DFT results

According to r2SCAN ΔSCF on r2SCAN+rVV10 geometries, a surface Co atom (bonded to 9 Co, and to C of the adsorbate; level with the adsorbate-free surface's top heavy atom) beside intact adsorbed PhSH on bare Co(0001) (coverage 1.19 per nm²) (remark: its lab check passed, but had no case like this; at best metastable, as a reacted form is lower; about the mean of a spin-split line) has an E_B(Co 2p3/2) − E_B(substrate Co 2p3/2) of -0.11 eV, a Co 2p3/2 core-level shift excluding final-state screening, relative to the same line of the substrate of -0.08 eV and a screening component of the substrate-referenced cobalt 2p3/2 binding-energy shift of -0.03 eV.